Calculations on the (001) surface of BaV2OTe2 (P4/mmm) with r2SCAN+rVV10 yield a surface energy σ of 0.57 J/m2.
With r2SCAN+rVV10, we obtain for Cr2Se3 (No. 60) a total magnetic moment per atom of 1.20 μB/atom.
With DFT (r2SCAN), we obtain for Li2AuF6 (P42/mnm) a mean atomic volume of 11.5 Å3/atom.
Calculations on V2AsSe2 (C2/m) with r2SCAN+rVV10 yield a mean atomic volume of 18.8 Å3/atom.
Calculations on Ta2Cu2Se5 (No. 4) with r2SCAN+rVV10 yield a total magnetic moment per atom of 0.00 μB/atom.
With r2SCAN+U, we obtain for CrLaO3 (12-32) (No. 167) a surface energy σ of 1.71 J/m2.
With the relaxation of a second structure type (r2SCAN+rVV10), we obtain for MgPo (No. 216) (type: NiAs) an uncorrected DFT energy gap in the NiAs structure type of 0.92 eV.
With DFT (r2SCAN), we obtain for TbFe4Si2 (Pnnm) (no spin) a mean atomic volume of 13.0 Å3/atom.
With DFT (r2SCAN), we obtain for IrFe2Na3As3 (001) (No. 59) a work function Φ of 2.09 eV.
Calculations on RhCo2Sb3 (No. 71) with r2SCAN+rVV10 yield a total magnetic moment per atom of 0.00 μB/atom.
Calculations on VSi2P4 (No. 160) (double counting: fixed, bands: pbesol, kelvin: 600) with PBEsol+DMFT at 600 K with a fixed double counting yield a magnetic-ion contribution to the states at the poorer edge of the DMFT gap (0 if there is no gap or a wide band sets it) of 0.00 %.
Calculations on Ga2TiO4Se (C2/m) with r2SCAN+U+rVV10 yield a calculated density of 4.40 g/cm^3 and a signed distance to the hull of all other phases (positive above) of 118 meV per atom.